formula; space group; case; method; remark; result
clean (110)-oriented In0.5Ga0.5As surface; -; O atom (bonded to H and C) of intact adsorbed HCOOH, 0.69 nm⁻² coverage; r²SCAN on r²SCAN+rVV10 geometries; "the alloy is an ordered stand-in; less sure, as electrons probably drifted into a level that the hole pulls down"; "Q_Bader of O (final state, incl. core-hole charge) -0.78 e; Bader electrons gained by the adsorbate upon core-hole creation (overestimates the charge transfer) 0.44"
hydroxylated anatase TiO2(001) at a terminal OH coverage of 4.7 nm⁻²; -; "surface O atom (bonded to Ti, and to Si of the adsorbate; accepting an H bond from O; 0.1 Å above the adsorbate-free surface's top heavy atom) beside the adsorbed product of the step O-H* + SiH(NMe2)3 → O-SiH(NMe2)2* + HNMe2, 0.78 nm⁻² coverage"; r²SCAN on r²SCAN+rVV10 geometries; "the real surface's full reconstruction is left out; the product may have lower forms"; "ground-state partial charge on O from Bader analysis -1.41 e; Q_Bader of O (final state, incl. core-hole charge) -0.84 e"
monoclinic HfO2; -; substitutional titanium impurity at the hafnium site neighboring a substitutional magnesium impurity at the hafnium site, net charge -2 e; DFT (r2SCAN); -; "net Bader charge of one oxygen atom located 3.0 Å from the centre of the defect -1.33 e; net Bader charge of one oxygen atom located 3.2 Å from the centre of the defect -1.33 e; net Bader charge of one oxygen atom located 3.6 Å from the centre of the defect -1.33 e; net Bader charge of one oxygen atom located 3.9 Å from the centre of the defect -1.35 e; O Bader charge averaged over 2 atoms located 4.1 Å from the center of the defect -1.36 e"
(0001) face of hexagonal-phase La2O3 after hydroxylation, with OH at an areal density of 10.0 nm⁻²; -; "surface O atom (bonded to H and 3 La; donating an H bond to S; 0.7 Å below the adsorbate-free surface's top heavy atom) beside reacted H2S (split into SH (on La) and H (on O)), 0.83 nm⁻² coverage"; r²SCAN on r²SCAN+rVV10 geometries; "one of several forms of this termination; the surface is metastable, as it has a lower form; other products may be lower"; ground-state partial charge on O from Bader analysis -1.40 e
pristine (010) facet of β-phase Ga2O3; -; O atom (bonded to C, and to Ga of the surface) of intact adsorbed acetylacetone (enol), 0.73 nm⁻² coverage; r²SCAN on r²SCAN+rVV10 geometries; "the surface is metastable, as it has a lower form; at best metastable, as a reacted form is lower; a bond of the surface opens"; "ground-state partial charge on O from Bader analysis -1.24 e; Q_Bader of O (final state, incl. core-hole charge) -0.73 e; Bader electrons gained by the adsorbate upon core-hole creation (overestimates the charge transfer) 0.31"
cubic Y2O3; Ia-3, no. 206; substitutional zirconium impurity at the yttrium site, -1 charge state, on the yttrium site with 6 oxygen neighbors between 2.25 and 2.33 Å; DFT (r2SCAN); -; net Bader charge of one oxygen atom located 5.4 Å from the centre of the defect -1.47 e
silanol-terminated SiO2 (α-cristobalite, (101) face) with 4.9 single ≡Si–OH sites per nm²; -; "surface O atom (bonded to H and Si, and to W of the adsorbate; donating an H bond to O; 0.2 Å below the adsorbate-free surface's top heavy atom) beside intact adsorbed WCl5, 0.61 nm⁻² coverage"; r²SCAN on r²SCAN+rVV10 geometries; -; "ground-state partial charge on O from Bader analysis -1.58 e; Q_Bader of O (final state, incl. core-hole charge) -1.07 e"
TaSi2; P6_222, no. 180; migration of the oxygen interstitial, O adjacent to 2 Si and 1 Ta at the highest saddle for diffusion parallel to the (001) plane; DFT (r2SCAN); -; "partial charge on oxygen from Bader analysis -1.68 e; volume of the O atom's Bader basin 9.8 Å3"
monoclinic ZrO2; -; substitutional iridium impurity at the zirconium site, net charge -3 e; DFT (r2SCAN); -; "O Bader charge averaged over 2 atoms located 2.0 Å from the center of the defect -1.18 e; O Bader charge averaged over 2 atoms located 2.2 Å from the center of the defect -1.25 e; net Bader charge of one oxygen atom located 2.6 Å from the centre of the defect -1.20 e; net Bader charge of one oxygen atom located 2.7 Å from the centre of the defect -1.28 e; net Bader charge of one oxygen atom located 2.8 Å from the centre of the defect -1.29 e; net Bader charge of one zirconium atom located 3.0 Å from the centre of the defect 2.54 e"
TiN(001)/monoclinic ZrO2(010)/TiN(001) capacitor with excess oxygen (5.5 atoms/nm²); -; "O atom (bonded to 1 Mg at 1.99 Å and 2 Zr at 2.00 to 2.05 Å; bonded to the added Mg; 4.2 Å into the monoclinic ZrO2(010) from the electrode's outer plane) at Mg on Zr's site (3.2 Å into the monoclinic ZrO2(010) from the electrode's outer plane) in a stack"; DFT (r2SCAN); "one small model of the interface; includes a wider rearrangement of the stack"; "Bader partial charge q of oxygen (ground state) -1.34 e; number of extra electrons on the core-ionised atom in bands within approximately 1 eV of the Fermi level 0.00"
B4 ZnO; -; substitutional tin impurity at the zinc site neighboring a substitutional silver impurity at the zinc site, net charge +1 e; DFT (r2SCAN); -; "net Bader charge of one oxygen atom located 3.5 Å from the centre of the defect -1.28 e; net Bader charge of one zinc atom located 4.0 Å from the centre of the defect 1.23 e; Zn Bader charge averaged over 2 atoms located 4.2 Å from the center of the defect 1.28 e; net Bader charge of one oxygen atom located 4.4 Å from the centre of the defect -1.26 e; Zn Bader charge averaged over 2 atoms located 4.4 Å from the center of the defect 1.27 e; O Bader charge averaged over 2 atoms located 4.9 Å from the center of the defect -1.27 e"
bare a-Al2O3; -; "surface O atom (bonded to 2 Al, and to Zn of the adsorbate; 0.3 Å below the adsorbate-free surface's top heavy atom) beside intact adsorbed ZnEt2, 0.90 nm⁻² coverage"; r²SCAN on r²SCAN+rVV10 geometries; "one small patch, and a learned potential made the glass; at best metastable, as a reacted form is lower; a bond of the surface opens"; "ground-state partial charge on O from Bader analysis -1.57 e; Q_Bader of O (final state, incl. core-hole charge) -0.92 e"
zircon-type HfSiO4; -; substitutional phosphorus impurity at the silicon site neighboring a substitutional lanthanum impurity at the hafnium site, charge -2, atom: O with 1 P at 1.57 Å, 1 Hf at 2.22 Å and 1 La at 2.34 Å, 1.5 Å from the defect; DFT (r2SCAN); -; "ground-state q_Bader(O) -1.47 e; Δq_Bader(O) relative to the pristine bulk 0.01 e"
cubic Sc2O3; -; hydrogen interstitial neighboring a substitutional zirconium impurity at the scandium site, 0 charge state, on the scandium site with 6 oxygen neighbors between 2.08 and 2.16 Å; DFT (r2SCAN); -; "O Bader charge averaged over 2 atoms located 1.9 Å from the center of the defect -1.35 e; net Bader charge of one oxygen atom located 2.0 Å from the centre of the defect -1.37 e; net Bader charge of one oxygen atom located 2.6 Å from the centre of the defect -1.39 e; Sc Bader charge averaged over 2 atoms located 2.7 Å from the center of the defect 2.06 e; net Bader charge of one scandium atom located 2.9 Å from the centre of the defect 2.08 e; net Bader charge of one oxygen atom located 2.9 Å from the centre of the defect -1.38 e"
HfZrO4; Pc; W on Hf's site next to a vacancy of O, polar orthorhombic phase, Hf and Zr in alternate (001) planes, charge -2, on the O site with 2 Zr at 2.04 to 2.16 Å and 1 Hf at 2.13 Å; DFT (r2SCAN); -; "net Bader charge of one oxygen atom located 2.2 Å from the centre of the defect -1.32 e; net Bader charge of one zirconium atom located 2.2 Å from the centre of the defect 2.17 e; O Bader charge averaged over 2 atoms located 2.3 Å from the center of the defect -1.31 e; net Bader charge of one oxygen atom located 2.4 Å from the centre of the defect -1.31 e; net Bader charge of one oxygen atom located 2.5 Å from the centre of the defect -1.28 e; net Bader charge of one zirconium atom located 2.5 Å from the centre of the defect 2.40 e"
zinc-blende ZnS(110) with a monolayer of H2S (one per top-layer Zn) that is one-third dissociated to SH and H; -; "O atom (in OH; bonded to H, and to S of the surface; accepting an H bond from S, donating an H bond to S) of reacted atomic O (turned into OH (with H from the slab, on S)), 0.82 nm⁻² coverage"; r²SCAN on r²SCAN+rVV10 geometries; "the surface is metastable, as it has a lower form; other products may be lower"; ground-state partial charge on O from Bader analysis -1.20 e
bare (100)-oriented germanium surface with asymmetric dimers in a primitive (2×2) pattern; -; "O atom (in CH3O; bonded to C, and to Ge of the surface) of the adsorbed product of the step MeOH → OMe* + H* (MeOH dissociates at a bond to H), 0.78 nm⁻² coverage"; r²SCAN on r²SCAN+rVV10 geometries; the product may have lower forms; "ground-state partial charge on O from Bader analysis -1.16 e; Q_Bader of O (final state, incl. core-hole charge) -0.70 e; Bader electrons gained by the adsorbate upon core-hole creation (overestimates the charge transfer) 0.34"
amorphous InGaZnO4 with 6.9 OH per nm²; -; "surface O atom (bonded to Zn and 2 Ga, and to Ta of the adsorbate; 0.6 Å below the adsorbate-free surface's top heavy atom) beside the adsorbed product of the step O-H* + O-Ta(NtBu)(NEt2)2* → (O)2Ta(NtBu)(NEt2)* + HNEt2 (earlier: Ta(NtBu)(NEt2)3 binds at O-H and loses NEt2 as HNEt2), coverage 0.86 per nm²"; r²SCAN on r²SCAN+rVV10 geometries; "one small patch, and a learned potential made the glass; the surface is metastable, as it has a lower form; the product may have lower forms"; "ground-state partial charge on O from Bader analysis -1.30 e; Q_Bader of O (final state, incl. core-hole charge) -0.80 e"
rhombohedral LaAlO3; R-3c; Si on Al's site next to Sr on La's site, charge 0; DFT (r2SCAN); -; "net Bader charge of one oxygen atom located 3.3 Å from the centre of the defect -1.56 e; net Bader charge of one oxygen atom located 4.0 Å from the centre of the defect -1.57 e; net Bader charge of one oxygen atom located 4.2 Å from the centre of the defect -1.56 e"
excess oxygen atom in a-ZrB2; -; in one cell, at the highest saddle of the easiest endless path, with nearby atoms B 1.42, Zr 2.08, Zr 2.09, Zr 2.65 Å away; DFT (r2SCAN); a learned potential made the glass; "AIM charge of O -1.47 e; estimated partial volume per O atom 6.8 Å3; Δr_max over all host atoms (found for B) 0.61 Å"
rock-salt MgO; -; missing oxygen atom neighboring a substitutional scandium impurity at the magnesium site, net charge +1 e; DFT (r2SCAN); -; "O Bader charge averaged over 4 atoms located 2.3 Å from the center of the defect -1.61 e; Mg Bader charge averaged over 4 atoms located 2.4 Å from the center of the defect 1.63 e; average Bader charge of 4 O atoms 3.2 Å from the defect center (lower-valued of 2 types at that distance) -1.68 e; O QTAIM charge (single atom, 3.2 Å from the defect centre, higher-valued of 2 site types there) -1.60 e; Mg Bader charge averaged over 4 atoms located 3.2 Å from the center of the defect 1.66 e; net Bader charge of one oxygen atom located 3.8 Å from the centre of the defect -1.68 e"
dimerized Si(100) (2×1) fully covered by NH2/H pairs, one per dimer, with the NH2 groups in line along one side of the row; -; "O atom (in CH2O2; bonded to H and C) of reacted HCOOH (inserted into a surface Si-Si bond), 0.85 nm⁻² coverage"; r²SCAN on r²SCAN+rVV10 geometries; other products may be lower; "ground-state partial charge on O from Bader analysis -1.22 e; Q_Bader of O (final state, incl. core-hole charge) -0.78 e; Bader electrons gained by the adsorbate upon core-hole creation (overestimates the charge transfer) 0.31"
Ir(111), with a quarter layer of O in fcc hollows (2×2); -; "O atom (in Cl3OW; bonded to W) of reacted WOCl4 (split into Cl3OW (on Ir and O) and Cl (on Ir)), coverage 0.98 per nm²"; r²SCAN on r²SCAN+rVV10 geometries; other products may be lower; "ground-state partial charge on O from Bader analysis -0.76 e; Q_Bader of O (final state, incl. core-hole charge) -0.56 e; Bader electrons gained by the adsorbate upon core-hole creation (overestimates the charge transfer) 0.92"
0.5 ML O(3-fold hollow)/Mo(110)-(2×1); -; "O atom (bonded to C and Si; one of 2 alike) of intact adsorbed Si(OEt)4, 0.89 nm⁻² coverage"; r²SCAN on r²SCAN+rVV10 geometries; at best metastable, as a reacted form is lower; ground-state partial charge on O from Bader analysis -1.39 e